langbeinite-type Rb₂Ca₂(SO₄)₃
functional: r2SCAN meta-GGA
electronic contribution to the dielectric constant from r2SCAN: 2.35

pyrite-type MgSe₂
functional: r2SCAN meta-GGA
electronic contribution to the dielectric constant from r2SCAN: 6.42

AgCdInSe₃ in C222₁, no. 20
functional: r2SCAN meta-GGA
electronic contribution to the dielectric constant from r2SCAN: 7.70

Ca2ZrTiGe2O10 in P-1
functional: r2SCAN meta-GGA
electronic contribution to the dielectric constant from r2SCAN: 3.95

BaB₂Se₆ in Cmce, no. 64
functional: r2SCAN meta-GGA
electronic contribution to the dielectric constant from r2SCAN: 5.66

Mg₄TiN₄ in P-1, no. 2
functional: r2SCAN meta-GGA
electronic contribution to the dielectric constant from r2SCAN: 5.37

MgAl₂SiN₄ in Pmn2₁, no. 31
functional: r2SCAN meta-GGA
electronic contribution to the dielectric constant from r2SCAN: 4.14

zinc-blende GaN
functional: r2SCAN meta-GGA
electronic contribution to the dielectric constant from r2SCAN: 5.52
measured: electronic permittivity 5.35 (zinc blende, single crystal, 300 K)